Relaxed structures from a DFT study of Cu on Ga's site at the Ga core of the perfect 60° dislocation in GaAs (F-43m)

They can include metastable forms and reference structures, such as a clean host or a free molecule. Learned potentials proposed many of the starting structures, and made any amorphous part.

The defect in the dipole's cell (As288CuGa287), relaxed in r2SCAN:
576
Lattice="18.9511 -19.7375 -0.8986 22.6495 19.7375 0.508 0 0 16.0337" pbc="T T T"
As 24.9 -0.427 -0.215
As 23.035 -3.704 0.012
Ga 18.347 -2.878 -0.001
Ga 25.345 -2.871 0.019
Ga 23.19 -6.169 0.141
As 16.109 -3.747 0.087
As 20.629 -16.862 0.219
Ga 23.014 -16.028 0.212
As 23.182 -13.562 0.24
As 25.601 -10.285 0.231
Ga 20.929 -9.45 0.225
As 20.882 -6.988 0.164
As 27.947 -6.945 0.203
Ga 16.276 -6.186 0.226
As 30.296 -3.508 0.171
Ga 16.098 -16.026 0.289
As 16.265 -13.573 0.338
Ga 25.548 -12.775 0.254
Ga 18.573 -12.737 0.273
As 18.624 -10.281 0.271
Ga 27.947 -9.46 0.27
Ga 30.287 -6.044 0.265
Ga 14.078 -9.463 0.392
As 14.019 -7.044 0.395
Ga 11.645 -3.013 0.422
As 11.138 -0.638 0.386
As 11.795 -10.264 0.517
Ga 32.765 -2.803 0.483
Ga 9.475 -6.363 0.626
As 7.161 -7.041 0.73
As 9.47 -3.981 0.75
As 40.388 -0.438 0.679
As 33.201 -0.356 0.758
Ga 35.822 0.51 0.769
Ga 5.162 -2.855 0.881
As 36.413 2.908 0.875
Ga 32.185 4.051 1.014
Ga 34.461 7.072 0.97
As 5.698 -0.439 1.078
Ga 8.127 0.33 1.071
Ga 1.171 0.442 1.056
As 8.819 2.741 1.141
As 29.968 3.157 1.122
As 32.143 6.425 1.056
As 11.315 5.995 1.25
Ga 27.575 7.073 1.244
Ga 29.816 10.29 1.168
Ga 11.359 3.445 1.265
As 25.328 6.183 1.348
Ga 13.653 6.913 1.325
As 13.657 9.433 1.274
As 27.528 9.494 1.261
Ga 16 10.265 1.349
Ga 25.328 13.589 1.345
Ga 25.476 3.738 1.401
As 18.412 6.148 1.405
Ga 20.718 6.979 1.401
As 20.671 9.441 1.377
Ga 22.975 10.279 1.352
As 23.025 12.736 1.384
As 16.057 12.754 1.357
Ga 18.416 13.553 1.4
As 25.495 16.041 1.426
As 14.454 -0.542 1.545
Ga 30.714 0.88 1.53
As 16.262 2.832 1.46
As 23.238 2.856 1.499
Ga 18.566 3.683 1.488
As 18.601 16.018 1.465
Ga 20.975 16.86 1.473
As 21.4 -0.439 1.747
Ga 16.686 0.384 1.665
Ga 23.664 0.418 1.733
As 28.563 -0.323 1.751
As 19.533 -3.713 2.024
Ga 21.811 -2.881 1.985
As 26.633 -3.644 2.064
Ga 14.938 -2.926 2.074
Ga 28.986 -2.777 2.126
Ga 19.521 -16.022 2.23
Ga 22.035 -12.733 2.245
As 22.094 -10.266 2.231
Ga 24.426 -9.452 2.226
As 17.427 -7.009 2.23
As 24.4 -6.972 2.161
Ga 19.706 -6.168 2.16
Ga 26.73 -6.133 2.186
As 17.178 -16.884 2.271
As 19.703 -13.563 2.268
As 29.117 -10.329 2.293
Ga 17.485 -9.455 2.281
As 31.474 -6.905 2.306
Ga 15.172 -12.724 2.359
As 15.199 -10.288 2.382
Ga 12.873 -6.256 2.417
As 12.753 -3.844 2.405
Ga 10.643 -9.51 2.546
Ga 33.846 -6.119 2.454
As 33.975 -3.631 2.498
As 10.615 -7.113 2.604
Ga 36.408 -2.868 2.565
As 36.896 -0.432 2.717
Ga 39.303 0.425 2.685
Cu 32.775 0.782 2.749
Ga 6.072 -6.202 2.759
Ga 8.457 -3.092 2.796
As 6.154 -3.772 2.86
Ga 35.38 3.799 2.907
As 33.085 3.078 2.995
As 35.528 6.223 2.96
As 9.044 -0.725 3.098
As 2.25 -0.416 3.051
Ga 4.634 0.436 3.079
As 5.195 2.862 3.111
Ga 7.648 3.616 3.14
Ga 31.003 7.131 3.099
Ga 28.808 3.863 3.179
As 7.756 6.107 3.163
As 28.74 6.284 3.217
Ga 10.138 6.881 3.234
As 30.966 9.531 3.152
As 12.672 2.702 3.307
As 24.117 9.453 3.347
Ga 12.488 10.306 3.258
Ga 26.397 10.307 3.279
As 26.424 12.743 3.331
Ga 13.15 0.233 3.428
As 26.634 2.902 3.404
Ga 14.995 3.631 3.421
As 14.882 6.116 3.353
As 21.892 6.157 3.408
Ga 17.21 6.961 3.396
Ga 24.171 7.003 3.356
As 17.18 9.439 3.361
Ga 19.508 10.261 3.381
As 19.566 12.728 3.401
Ga 21.895 13.563 3.397
Ga 24.419 16.888 3.445
As 19.782 2.855 3.515
Ga 22.057 3.701 3.483
As 22.083 16.021 3.465
As 17.917 -0.445 3.716
As 24.931 -0.423 3.747
Ga 20.181 0.409 3.706
Ga 27.189 0.501 3.672
As 23.034 -3.702 4.018
Ga 18.346 -2.878 4.006
Ga 25.343 -2.868 4.019
Ga 23.191 -6.168 4.148
As 16.108 -3.749 4.095
As 20.631 -16.862 4.224
Ga 23.014 -16.027 4.218
As 23.184 -13.56 4.247
As 25.606 -10.279 4.239
Ga 20.93 -9.45 4.233
As 20.883 -6.988 4.172
As 27.962 -6.929 4.214
Ga 16.274 -6.188 4.234
As 30.355 -3.457 4.196
Ga 16.094 -16.036 4.285
As 16.269 -13.58 4.344
Ga 25.55 -12.77 4.261
Ga 18.574 -12.739 4.28
As 18.625 -10.283 4.279
Ga 27.953 -9.448 4.278
Ga 30.304 -6.003 4.28
Ga 14.072 -9.469 4.402
As 14.016 -7.048 4.404
Ga 11.644 -3.013 4.431
As 11.137 -0.638 4.394
As 11.788 -10.271 4.53
Ga 32.885 -2.7 4.516
Ga 9.474 -6.363 4.636
As 7.16 -7.041 4.739
As 40.392 -0.436 4.676
As 33.4 -0.279 4.705
Ga 35.823 0.44 4.739
As 9.469 -3.981 4.759
Ga 5.161 -2.855 4.889
As 36.432 2.861 4.857
Ga 32.144 4.002 5.029
Ga 34.443 7.063 4.984
As 5.696 -0.439 5.086
Ga 8.126 0.33 5.08
Ga 1.172 0.442 5.058
As 8.819 2.741 5.149
As 32.131 6.386 5.087
As 29.925 3.109 5.179
Ga 27.577 7.068 5.236
Ga 29.815 10.291 5.178
Ga 11.36 3.445 5.274
As 11.316 5.995 5.259
Ga 13.654 6.915 5.334
As 13.658 9.435 5.283
As 27.528 9.491 5.262
Ga 25.47 3.733 5.406
As 18.412 6.148 5.412
As 25.329 6.18 5.352
Ga 20.718 6.979 5.407
As 20.671 9.441 5.384
Ga 16.001 10.268 5.355
Ga 22.975 10.279 5.358
As 23.024 12.737 5.391
As 16.057 12.757 5.362
Ga 18.415 13.558 5.407
Ga 25.327 13.59 5.351
As 25.493 16.042 5.433
As 16.262 2.831 5.467
As 23.233 2.855 5.499
Ga 18.566 3.682 5.493
As 18.597 16.025 5.465
Ga 20.973 16.862 5.477
As 14.453 -0.542 5.553
As 21.406 -0.439 5.74
Ga 16.686 0.384 5.671
Ga 23.676 0.417 5.706
As 28.321 -0.361 5.77
As 19.532 -3.713 6.031
Ga 21.809 -2.881 5.99
As 26.617 -3.661 6.068
Ga 14.937 -2.927 6.082
Ga 28.963 -2.781 6.116
Ga 30.31 0.906 6.12
Ga 19.522 -16.023 6.236
As 22.093 -10.269 6.239
Ga 24.424 -9.456 6.233
As 17.427 -7.009 6.238
As 24.394 -6.979 6.168
Ga 19.706 -6.168 6.167
Ga 26.722 -6.142 6.192
As 17.184 -16.883 6.272
As 19.705 -13.565 6.276
Ga 22.036 -12.735 6.252
As 29.119 -10.326 6.301
Ga 17.487 -9.455 6.288
As 31.479 -6.9 6.314
Ga 15.18 -12.722 6.362
As 15.202 -10.288 6.389
Ga 12.872 -6.256 6.426
As 12.752 -3.844 6.413
Ga 33.854 -6.129 6.467
As 34.01 -3.649 6.514
Ga 10.639 -9.509 6.556
As 10.614 -7.112 6.613
Ga 36.435 -2.864 6.585
As 36.947 -0.431 6.705
Ga 39.326 0.422 6.694
Ga 6.07 -6.201 6.767
Ga 8.456 -3.091 6.806
Ga 32.614 0.727 6.811
As 6.152 -3.77 6.869
Ga 35.462 3.796 6.884
As 33.175 3.094 6.997
As 35.541 6.219 6.961
As 9.043 -0.724 7.107
As 2.248 -0.414 7.059
Ga 4.631 0.437 7.087
As 5.195 2.863 7.118
Ga 7.647 3.617 7.147
Ga 30.993 7.135 7.109
Ga 28.763 3.915 7.167
As 7.757 6.108 7.171
As 28.718 6.321 7.236
Ga 10.138 6.883 7.242
As 30.963 9.534 7.163
As 12.673 2.702 7.316
Ga 12.489 10.309 7.266
Ga 26.395 10.307 7.282
As 26.423 12.744 7.338
Ga 13.151 0.233 7.437
As 26.607 2.91 7.424
Ga 14.997 3.631 7.429
As 14.884 6.116 7.361
As 21.892 6.156 7.414
Ga 17.212 6.961 7.403
Ga 24.17 7.003 7.36
As 17.181 9.439 7.368
As 24.116 9.454 7.354
Ga 19.509 10.262 7.388
As 19.566 12.729 7.408
Ga 21.894 13.564 7.405
As 19.78 2.854 7.521
Ga 22.054 3.699 7.489
As 22.081 16.024 7.471
Ga 24.418 16.89 7.452
As 17.919 -0.446 7.72
Ga 20.184 0.408 7.705
Ga 27.06 0.491 7.705
As 24.84 -0.438 7.774
As 23.025 -3.711 8.025
Ga 18.345 -2.88 8.013
Ga 25.331 -2.875 8.024
As 16.107 -3.751 8.103
As 20.632 -16.861 8.232
Ga 23.015 -16.027 8.227
As 25.607 -10.28 8.247
Ga 20.929 -9.453 8.241
As 20.878 -6.992 8.18
As 27.961 -6.929 8.221
Ga 16.273 -6.19 8.242
Ga 23.186 -6.175 8.156
As 30.343 -3.445 8.197
Ga 16.118 -16.034 8.295
As 23.185 -13.561 8.256
Ga 25.551 -12.77 8.269
Ga 18.578 -12.739 8.288
As 18.625 -10.284 8.287
Ga 27.954 -9.448 8.286
Ga 30.303 -6.002 8.285
As 16.274 -13.579 8.351
Ga 14.071 -9.473 8.408
As 14.015 -7.051 8.411
Ga 11.644 -3.012 8.439
As 11.137 -0.637 8.403
As 11.787 -10.28 8.535
Ga 32.881 -2.747 8.509
Ga 9.473 -6.361 8.644
As 7.159 -7.039 8.748
As 40.404 -0.435 8.691
Ga 35.913 0.442 8.73
As 9.469 -3.98 8.767
As 33.515 -0.328 8.773
Ga 5.157 -2.852 8.898
As 36.459 2.868 8.867
Ga 32.141 3.978 9.028
Ga 34.446 7.052 8.984
As 5.69 -0.436 9.095
Ga 8.123 0.331 9.089
Ga 1.177 0.442 9.072
As 32.133 6.367 9.082
As 8.817 2.741 9.158
As 29.9 3.129 9.156
Ga 29.813 10.293 9.188
Ga 11.359 3.445 9.282
As 11.316 5.995 9.266
Ga 13.654 6.914 9.342
Ga 27.559 7.089 9.252
As 13.66 9.434 9.29
As 27.521 9.507 9.275
Ga 25.449 3.742 9.417
As 18.414 6.147 9.421
As 25.317 6.188 9.365
Ga 20.72 6.979 9.416
As 20.671 9.442 9.393
Ga 16.004 10.262 9.367
Ga 22.975 10.28 9.367
As 16.063 12.748 9.373
As 23.022 12.739 9.401
Ga 18.42 13.554 9.419
Ga 25.326 13.59 9.36
As 25.49 16.044 9.442
As 16.265 2.83 9.476
As 23.217 2.857 9.513
Ga 18.569 3.681 9.503
As 18.611 16.019 9.482
Ga 20.983 16.863 9.49
As 14.458 -0.542 9.561
Ga 16.693 0.383 9.68
Ga 23.628 0.418 9.733
As 21.374 -0.445 9.759
As 28.282 -0.365 9.765
As 19.527 -3.718 10.04
Ga 21.803 -2.885 9.998
Ga 30.266 0.913 10.046
As 26.609 -3.664 10.074
Ga 14.939 -2.927 10.09
Ga 28.951 -2.779 10.122
Ga 19.529 -16.023 10.247
As 22.093 -10.27 10.248
Ga 24.423 -9.458 10.241
As 17.424 -7.011 10.246
As 24.391 -6.982 10.176
Ga 19.703 -6.172 10.176
Ga 26.719 -6.145 10.199
As 17.193 -16.883 10.286
As 19.706 -13.564 10.285
Ga 22.036 -12.736 10.261
As 29.118 -10.328 10.309
Ga 17.485 -9.457 10.296
As 31.477 -6.901 10.32
Ga 15.18 -12.725 10.368
As 15.2 -10.29 10.397
Ga 12.873 -6.257 10.433
As 12.753 -3.844 10.421
Ga 33.852 -6.134 10.471
As 34.007 -3.648 10.524
Ga 10.641 -9.511 10.561
As 10.615 -7.114 10.62
Ga 36.44 -2.868 10.595
As 36.956 -0.436 10.73
Ga 39.335 0.422 10.711
Ga 6.069 -6.197 10.774
Ga 8.456 -3.09 10.813
Ga 32.557 0.733 10.788
As 6.152 -3.767 10.876
Ga 35.46 3.793 10.885
As 33.171 3.086 11
As 35.539 6.216 10.967
As 9.044 -0.723 11.115
As 2.242 -0.413 11.077
Ga 4.628 0.437 11.101
As 5.192 2.863 11.129
Ga 30.999 7.124 11.107
Ga 7.646 3.616 11.157
Ga 28.752 3.927 11.162
As 7.756 6.107 11.18
As 28.716 6.329 11.238
Ga 10.138 6.881 11.25
As 30.966 9.526 11.167
As 12.673 2.702 11.324
Ga 12.488 10.306 11.272
Ga 26.392 10.312 11.297
As 26.422 12.747 11.348
Ga 13.153 0.233 11.444
As 26.602 2.913 11.427
Ga 14.997 3.63 11.437
As 14.885 6.114 11.369
As 21.89 6.157 11.427
Ga 17.213 6.958 11.413
Ga 24.168 7.005 11.376
As 17.183 9.435 11.379
As 24.114 9.455 11.365
Ga 19.51 10.262 11.399
As 19.567 12.73 11.422
Ga 21.895 13.565 11.417
As 19.78 2.854 11.537
Ga 22.054 3.7 11.507
As 22.081 16.026 11.488
Ga 24.417 16.89 11.465
As 17.918 -0.446 11.738
Ga 20.182 0.409 11.73
Ga 27.043 0.495 11.708
As 24.829 -0.439 11.782
As 23.021 -3.713 12.034
Ga 18.346 -2.88 12.024
Ga 25.325 -2.877 12.032
As 16.108 -3.75 12.113
As 20.628 -16.861 12.248
Ga 23.013 -16.028 12.239
Ga 20.928 -9.454 12.249
As 20.877 -6.993 12.188
As 27.956 -6.934 12.227
Ga 23.184 -6.176 12.164
As 30.332 -3.458 12.2
Ga 16.116 -16.032 12.302
As 23.183 -13.562 12.266
Ga 25.549 -12.773 12.279
Ga 18.577 -12.739 12.296
As 18.623 -10.284 12.295
As 25.604 -10.282 12.256
Ga 27.952 -9.453 12.294
Ga 16.273 -6.19 12.251
Ga 30.298 -6.014 12.292
As 16.272 -13.578 12.359
Ga 14.072 -9.472 12.416
As 14.016 -7.05 12.42
Ga 11.645 -3.012 12.446
As 11.138 -0.637 12.409
As 11.787 -10.278 12.541
Ga 32.854 -2.764 12.517
Ga 9.475 -6.361 12.651
As 40.38 -0.433 12.722
As 33.47 -0.334 12.745
Ga 35.882 0.451 12.734
As 7.16 -7.036 12.752
As 9.47 -3.98 12.774
Ga 5.161 -2.854 12.907
As 36.454 2.87 12.872
Ga 32.148 3.978 13.035
Ga 34.447 7.055 12.991
As 5.696 -0.438 13.104
Ga 8.126 0.331 13.097
Ga 1.166 0.443 13.093
As 29.901 3.145 13.141
As 32.135 6.367 13.087
As 8.818 2.741 13.166
Ga 29.813 10.296 13.188
Ga 11.36 3.444 13.29
As 11.316 5.994 13.274
Ga 13.655 6.911 13.349
Ga 27.565 7.085 13.263
As 13.659 9.431 13.296
As 27.524 9.504 13.285
Ga 25.467 3.738 13.436
As 18.413 6.147 13.432
As 25.324 6.185 13.377
Ga 20.718 6.979 13.428
As 20.672 9.441 13.403
Ga 16.003 10.261 13.373
Ga 22.975 10.28 13.378
As 16.06 12.75 13.381
As 23.024 12.737 13.41
Ga 18.416 13.557 13.431
Ga 25.328 13.59 13.371
As 16.263 2.831 13.486
As 23.232 2.857 13.53
Ga 18.567 3.682 13.516
As 18.597 16.026 13.503
As 25.494 16.042 13.452
Ga 20.973 16.864 13.505
As 14.454 -0.542 13.571
Ga 16.687 0.384 13.692
As 21.399 -0.439 13.781
As 28.273 -0.38 13.754
Ga 23.663 0.421 13.763
Ga 21.81 -2.882 14.012
Ga 30.235 0.924 14.002
As 19.532 -3.714 14.05
As 26.602 -3.67 14.081
Ga 14.939 -2.926 14.099
Ga 28.943 -2.797 14.126
As 24.389 -6.984 14.185
Ga 19.705 -6.169 14.185
Ga 26.716 -6.151 14.207
As 17.171 -16.881 14.304
Ga 19.517 -16.023 14.26
As 19.7 -13.564 14.295
Ga 22.033 -12.737 14.27
As 22.09 -10.271 14.256
As 29.116 -10.332 14.318
Ga 17.486 -9.456 14.305
Ga 24.421 -9.46 14.25
As 17.426 -7.009 14.255
As 31.473 -6.913 14.326
Ga 15.178 -12.724 14.377
As 15.201 -10.289 14.405
Ga 12.874 -6.255 14.442
As 12.753 -3.843 14.429
Ga 33.846 -6.138 14.479
As 33.98 -3.651 14.538
Ga 10.644 -9.508 14.569
As 10.616 -7.111 14.627
Ga 36.406 -2.868 14.615
Ga 39.289 0.429 14.738
Ga 6.072 -6.202 14.784
Ga 8.458 -3.091 14.822
As 36.86 -0.422 14.77
Ga 32.524 0.736 14.758
As 6.154 -3.771 14.885
Ga 35.452 3.795 14.889
As 33.164 3.083 15.015
As 35.536 6.219 14.975
As 9.045 -0.725 15.123
As 2.25 -0.416 15.083
Ga 4.634 0.436 15.107
As 5.195 2.862 15.138
Ga 31 7.144 15.105
Ga 7.648 3.616 15.165
Ga 28.786 3.919 15.174
As 7.756 6.106 15.189
As 28.729 6.324 15.25
As 30.965 9.541 15.169
As 12.672 2.702 15.333
Ga 10.137 6.879 15.258
Ga 12.487 10.299 15.279
Ga 26.397 10.307 15.308
As 26.637 2.901 15.443
Ga 14.995 3.631 15.446
As 14.883 6.115 15.378
As 21.893 6.157 15.436
Ga 17.211 6.96 15.422
Ga 24.171 7.005 15.385
As 17.18 9.438 15.388
As 24.117 9.455 15.374
Ga 19.509 10.26 15.407
As 19.567 12.726 15.428
As 26.425 12.743 15.358
Ga 21.896 13.562 15.425
Ga 13.151 0.233 15.453
As 19.782 2.855 15.545
Ga 22.057 3.7 15.517
As 22.084 16.021 15.494
Ga 24.42 16.888 15.472
As 17.918 -0.444 15.744
Ga 20.181 0.41 15.739
Ga 27.145 0.489 15.763
